At the PBEsol (partly with r2SCAN force constants) + T-matrix and Boltzmann transport level, Ga on C's site in C (Fd-3m) (charge -1, no free-carrier scattering, 1e20 defects/cm³) (remark: the same calculation in r2SCAN missed its lab check on dopants that give free carriers) shows a phonon thermal conductivity degradation (T = 300 K) of 75 % and a Δ(1/κ) at 300 K of 1.3 m K/kW.
At the r2SCAN + T-matrix and Boltzmann transport level, a Pt-on-C substitution in 3C-SiC (charge +1, 1 unpaired electron, no free-carrier scattering, 1e20 defects/cm³) (remark: this method missed its lab check on dopants that give free carriers; the defect's scattering is probably a little low; leaves out scattering by the defect's spin or reorientation) shows a phonon thermal conductivity degradation (T = 300 K) of 70 % and a Δ(1/κ) at 300 K of 4.5 m K/kW.